vacant N site near the boundary between Al2O3 and Al0.25Ga0.75N(0001) (depth 1.5 Å in Al0.25Ga0.75N from interface 1 (Ga-polar (0001) Al0.25Ga0.75N/Al2O3), site with 1 Al and 3 Ga neighbours) was studied in DFT-r2SCAN (remark: one site in one model; a metastable level in HSE06; the same calculation in HSE06 missed its lab check), where its ε(0/-1) − E_VBM, Al0.25Ga0.75N equals 2.77 eV.
near-interface V_N, Si3N4 on the polar faces of Al0.25Ga0.75N (interface 2: N-polar Al0.25Ga0.75N(000-1) against Si3N4, site 5.8 Å into Al0.25Ga0.75N with 2 Al and 2 Ga neighbours) was studied in DFT-HSE06 (remark: one site in one model; this method missed its lab check), where its ε(+3/+2) − E_VBM, Al0.25Ga0.75N equals 0.87 eV, its distance below the Al0.25Ga0.75N CBM of the Fermi level at which charge states +3 and +2 have equal formation energy equals 2.85 eV, its defect level (+3/+2) above E_V of a-Si3N4 equals 0.47 eV, its depth of the (+3/+2) defect level below the conduction band edge of amorphous Si3N4 equals 3.97 eV, its ε(+2/+1) − E_VBM, Al0.25Ga0.75N equals 0.91 eV and its distance below the Al0.25Ga0.75N CBM of the Fermi level at which charge states +2 and +1 have equal formation energy equals 2.81 eV.
Within DFT-r2SCAN, interstitial H near SiO2-covered polar faces of Al0.25Ga0.75N (4.8 Å into the Al0.25Ga0.75N from interface 2, the N face, (000-1), of Al0.25Ga0.75N against SiO2, bonded to 1 N at charge +1, bonded to 2 Al + 1 Ga at charge -1) (remark: one site in one model; the same calculation in HSE06 missed its lab check) is found to have an ε(+1/-1) − E_VBM, Al0.25Ga0.75N of 2.35 eV.